delafossite InCuO2 | DD-r²SCANH with spin-orbit coupling | calculated band gap 2.26 eV
lithium hafnium selenide LiHfSe2 (P-3m1), (10-12) surface | RPBE | adsorption energy of H by RPBE 0.18 eV | adsorption energy of S by RPBE -0.85 eV | adsorption energy of H less that of S by RPBE 1.04 eV
scandium vanadium mercury germanide Sc4V23HgGe24 (C2) | r2SCAN | bulk modulus 137 GPa
Ba-Ca-Ni compound BaCaNi (P21/m) | r²SCAN+rVV10 | calculated band gap 0.00 eV
La12Bi3SbO28 (C2/m) | r²SCANh | energy of formation -3.00 eV per atom
AlSiCN (P3m1) | the study of doping limits (r²SCAN, against HSE06's band edges) | n-type doping limit below the conduction-band bottom 0.73 eV | p-type doping limit above the valence-band top 0.71 eV
ZrAl3-type Pd3In (I4/mmm), (114) surface | r2SCAN (remark: on (114), next to Pd) | barrier to splitting adsorbed H2S in r2SCAN 0.15 eV | transition-state energy for splitting H2S in r2SCAN -0.657 eV | energy of H2S's fragments side by side in r2SCAN -1.24 eV
calcium cobalt manganese oxide Ca3CoMnO6 (C2/c) | r²SCAN+U+rVV10 | net moment 0.00 μB per atom
TaV2C (Cmcm) | r2SCAN | volume 12.6 Å³ per atom
AgSb2Te4 (R-3m) | r²SCAN+rVV10 | density 6.84 g/cm³ | energy above competing phases -1 meV/atom | cohesive energy 2.80 eV/atom | states at Fermi level 0.41 per eV per atom
Cu2HgSnTe2Se2 (C2) | HSE06 | calculated least direct gap 0.37 eV
magnesium titanium nitride MgTiN2 (R-3m) | HSE06 with spin-orbit coupling where it matters, at 300 K | density-of-states mass of the holes in HSE06 0.77 mₑ
Sc3Te2Se2 (C2/m) | r²SCAN+rVV10 | volume 25.0 Å³ per atom
BiZnO3 (R3) | r²SCAN+rVV10 | energy of formation -1.26 eV per atom
silver platinum selenide AgPt2Se4 (Fd-3m) | HSE06 | calculated band gap 0.00 eV
Al11O15N (P1), (110) surface | r²SCAN+rVV10 (remark: may be polar) | surface energy 1.97 J/m²
CdBeSi2N4 (I-4), (102) surface | r2SCAN | surface energy 1.94 J/m²
Sr16LuRh7Ta8O48 (I4/m) | r²SCANh | volume 12.6 Å³ per atom
ZnCdGeS4 (I-4) | r2SCAN | energy of formation -0.68 eV per atom
Mn4Pt10ZnGe (P2/m), (014) surface | r2SCAN | surface energy 1.60 J/m²
lanthanum nickel oxide La18Ni12O41 (Cm), boron interstitial | r²SCAN+U (remark: may include the filling of a band) | binding energy of one added B atom 2.40 eV
strontium titanium oxide Sr4Ti4O11 (Amm2), neutral vacant oxygen site, O-rich conditions | r2SCAN | defect formation energy 5.03 eV
Nb6InBi (Pm-3), (100) surface | r2SCAN (remark: on the Nb side of (100), next to Nb) | energy of H2O's fragments side by side in r2SCAN -2.49 eV
HfZr2N4 (Pnma) | derived from a search for surface states (r²SCAN) (remark: may differ on a face or cut of like energy) | share of the crystal's semilocal gap that the face keeps 100 %
Tl2GeSe3 (P-1) | the study of doping limits (r²SCAN+rVV10, against HSE06's band edges) | p-type doping limit above the valence-band top -0.09 eV
Sc3PbO (Pm-3m) | r²SCAN+rVV10 | calculated band gap 0.00 eV
Zr2SiAsTe2 (P-4m2), (001) surface | r²SCAN+rVV10 | work function 4.63 eV
In2Cu2Se3S (C2) | HSE06 with spin-orbit coupling where it matters, at 300 K | density-of-states mass of the holes in HSE06 0.90 mₑ
molybdenum phosphide MoP2 (Cmc21) | r2SCAN | energy of formation -0.56 eV per atom
Pb2ZrTiO6 (P4mm), interstitial C | r2SCAN | binding energy of one added C atom -4.75 eV | volume that one added C atom takes up 8.5 Å³ | change of the cell's net moment with one C atom added 0.00 μB
Rh3Pt (I4/mmm) | r2SCAN | shear modulus 143 GPa | Young's modulus 366 GPa
fcc Al | r²SCAN, from the Fermi surface | mean plasma frequency 12.33 eV [experiment: plasma energy 14.98 eV]